Task: estimate the HSE06 result for CdAg$_{2}$S$_{4}$ (space group I4$_{1}$/a).
Answer: computed minimum direct band gap 0.585 eV

Task: estimate the SevenNet-0 (machine-learned potential) result for CrMo$_{3}$ (space group Immm).
Answer: lowest optical phonon frequency at Γ (imaginary shown as negative) 109.3 cm^-1

Q: What does LAK give for Sn$_{2}$AgIrMg$_{4}$ (space group P$\bar{6}$m2) (remark: doubtful: it includes the strain energy of another functional's geometry)?
A: The E$_{f}$ is -0.18 eV per atom.

Task: estimate the PET-OMAD-S (machine-learned potential) result for Ga3Al2P3Sb2 (space group R3m).
Answer: shear modulus (VRH average) 33.12 GPa, Young's modulus (Voigt–Reuss–Hill average) 84.97 GPa, elastic stiffness constant C$_{11}$ 110.0 GPa, elastic stiffness constant C$_{12}$ 42.47 GPa, elastic stiffness constant C$_{13}$ 38.18 GPa and elastic stiffness constant C$_{33}$ 129.8 GPa

Task: estimate the r2SCAN result for Nb2Co2NiAl (space group P2/m).
Answer: computed band gap E$_{g}$ 0.00 eV

Task: estimate the HSE06 result for 2H-PbI$_{2}$.
Answer: computed minimum direct band gap 2.948 eV
In the lab, PbI2 (P-3m1) shows a band gap of 2.3 eV.

Task: estimate the WC result for cubic AlP (-0.5% biaxial strain in the (110) plane).
Answer: volume 20.4 Å^3/atom

Task: estimate the r2SCAN result for Al$_{5}$In$_{2}$N$_{4}$As$_{3}$ (space group R3m).
Answer: E$_{f}$ -0.67 eV per atom

Q: What does PBEsol give for RuMoTaW (space group P4mm) (on the lattice of TiTaMoRu)?
A: The resistivity ρ at 300 K is 48.4 μΩ cm.

Q: What does rVV10 give for CaBr2Cl2 (space group P-1) (remark: doubtful: it includes the strain energy of another functional's geometry)?
A: The E$_{mix}$ (ref. CaCl$_{4}$ and CaBr$_{4}$, both P$\bar{1}$) is -6.652 meV per atom.

Q: What does r2SCAN give for Ca4AsP11 (space group P1) (remark: without LO-TO splitting)?
A: The maximum zone-center phonon frequency (no LO-TO splitting) is 472 cm^-1.

Q: What does r2SCAN give for NbInTlCsTe$_{4}$ (space group I222) (remark: doubtful)?
A: The average electron effective mass is 0.95 m₀.